Simulation summary

| Compound | Symmetry | System | measured | Functional | Remark | Result |
|---|---|---|---|---|---|---|
| TiS (titanium(II) sulfide) | P6_3/mmc | - | - | HSE06 | - | wavenumber of the lowest-lying optical phonon at the Brillouin zone centre (negative if imaginary) 259.8 cm^-1 |
| O4 Pb2 V1 | I4/mmm | - | - | optB86b-vdW | - | N(E) within ~0.2 eV of EF 0.317 states/eV per atom; degree of spin polarisation around EF 86.77 %; maximum local spin moment 0.930 μB |
| CsAuF6 | R-3m | +1% biaxial strain in the (0001) plane | - | PBEsol+D3(BJ) | - | ΔE vs. the undeformed cell 0.004 meV per atom; mean biaxial stress (tension positive) 0.420 GPa |
| HgTl2PbCl4 | C2/m | -3% biaxial strain in the (100) plane, other dimensions held | - | PBEsol | without LO-TO splitting | highest Γ-point phonon frequency 213 cm^-1 |
| Ba2 O6 Sb1 Tl1 | I4/m | - | - | HSE12s+SOC | - | wavenumber of the lowest-lying optical phonon at the Brillouin zone centre (negative if imaginary) 38.76 cm^-1 |
| C1 Hf2 N2 Zr1 | P3m1 | +3% uniaxial strain along [11-20] | - | rev-vdW-DF2 | - | average volume per atom 12.1 A^3/atom |
| Hg3 Mg1 Ni1 Rh1 | C2/m | - | - | r²SCAN | - | wavenumber of the lowest-lying optical phonon at the Brillouin zone centre (negative if imaginary) 30.16 cm^-1 |
| TiPt2Al | Fm-3m | on the lattice of TiCu2Al | - | r²SCAN | - | N(E) within ~0.2 eV of EF 0.739 states/eV per atom; mean Fermi speed 4.371 10⁵ m/s |
| BaZn2BiP | F222 | - | - | rev-vdW-DF2 | - | N(E) within ~0.4 eV of EF 0.280 states/eV per atom |
| Ca4SSe3 | Cmmm | -1.2% biaxial strain in the (001) plane | - | PET-OMAD-S (machine-learned potential) | - | ΔE vs. the undeformed cell 2.459 meV per atom; mean biaxial stress (tension positive) -1.350 GPa |
| VSi2 (vanadium disilicide) | Fddd | on the lattice of TiSi2 | unstrained VSi2 (P6222): band gap 0 eV (a metal, no gap) | r²SCAN | - | calculated band gap Eg 0.00 eV |
| Cs2 Hg1 Po2 | C2/m | - | - | PET-MAD-S 1.6 (machine-learned potential) | doubtful: it relaxed to a cell whose proportions differ from the given one's by over 8% | E_f -0.79 eV per atom |
| Ga1 Pt1 Rh2 | P4/mmm | on the lattice of Rh2PtSn | - | PBEsol | - | basal-plane ρλ 8.658 10⁻¹⁶ Ω m²; out-of-plane (c-axis) ρλ product 7.454 10⁻¹⁶ Ω m² |
| Ga1 Sb3 Ti2 | P-4m2 | - | - | LAK | - | average volume per atom 21.0 A^3/atom |
| Al3 As1 B1 P3 | Pmm2 | -1% biaxial strain in the (001) plane | - | r²SCAN | without LO-TO splitting | highest Γ-point phonon frequency 645 cm^-1 |
| Rh1 Sc1 Se1 | F-43m | - | - | MACE-MPA-0 (machine-learned potential) | - | E_f -0.99 eV per atom |